DFT results

At the optB88-vdW//rev-vdW-DF2 level, Al(CH3)3Cl(a) → Al(CH3)2Cl(a) + CH3(a), θ-CuAl2(001), Al termination (remark: the same calculation in rev-vdW-DF2 missed its lab check; the saddle has no imaginary mode on a rigid slab; an earlier saddle may be higher) shows an activation energy from the adsorbed reactant of 0.30 eV.

According to ωB97X-D3(BJ), gaseous GaCl(NMe2)2⁻ (doublet, anion of: chlorobis(dimethylamido)gallium) has a d(Ga–Cl) of 2.315 angstrom, a distance from central Ga to ligand N of 1.912 angstrom, a θ_min(Cl–Ga–N) of 104 deg, a largest angle subtended at Ga by Cl and N of 109 deg and an angle subtended at Ga by two N atoms of 105 deg.

According to r2SCAN with semicore states, an O atom (bonded to 1 In, 2 Ga and 1 Zn at 1.85 to 2.40 Å) in amorphous InGaZnO4 (a-InGaZnO4) (pristine, quenched model 2) (remark: such values missed their lab check; a learned potential made the glass) has a ¹⁷O quadrupolar coupling constant C_Q of 3.64 MHz.

According to ωB97M-V//PBE0-D3(BJ) in PySCF, the gas-phase reaction Ti(OMe)3(OiPr) → Ti(OH)(OMe)3 + propene (remark: not checked against measurements) has a HTS − H_reactants at 298 K, single step of 245.9 kJ mol⁻¹.

At the r2SCAN+rVV10 level, a normal Si–Si bond in the vicinity of the Si0.75Ge0.25(001)/SiO2 interface (Si0.75Ge0.25 at the in-plane lattice constant of Si) (1.6 Å into the Si0.75Ge0.25 from interface 1, total charge 0, reaction: Si-Si + HCl → Si-Cl + H-Si) (remark: one path at one site in one model; more than one step, with one saddle converged; not checked against measurements) shows a forward activation energy of 1.37 eV and a reverse barrier of 0.90 eV.

According to ωB97X-D3(BJ), gaseous Rh(MeCp)(CO)2 (name: dicarbonyl(methylcyclopentadienyl)rhodium) has an energy of zero-point vibrations of 3.530 eV.

At the PBEsol level, germanium [Fd-3m] (compressive loading in the [100] direction, uniaxial stress state) shows a σ_true (compression positive) at compressive strain ε = 12% of 7.26 GPa, a σ_true (compression positive) at compressive strain ε = 14% of 7.47 GPa, a σ_true (compression positive) at compressive strain ε = 16% of 7.49 GPa, a σ_true (compression positive) at compressive strain ε = 18% of 7.38 GPa and a σ_true (compression positive) at compressive strain ε = 20% of 7.01 GPa.

At the r2SCAN level, an Zn atom inserted into amorphous Al2O3 (charge state q = +1, lowest-energy site per supercell, averaged over supercells) (remark: a learned potential made the glass) shows a Bader charge of Zn of 0.76 e and a net spin magnetization of 1 μB.